Simulation summary

When cubic In2O3(110) with a c-BN(110) overlayer is calculated with r2SCAN+rVV10 with HSE06 band edges, the VBO (film relative to the substrate) is 1.41 eV and the CBO (film relative to the substrate) is 4.60 eV.